According to DFT (r2SCAN), lead zinc copper oxide (Pb4ZnCuO6) (No. 12) has a magnetic moment of 0.08 Bohr magnetons per atom.
At the DFT-PBEsol level, MnPd5 intermetallic (No. 189) (sheared by +6.75% between the [1-100] and [11-20] axes) (remark: not the ground state) shows a magnetic moment of 0.80 Bohr magnetons per atom.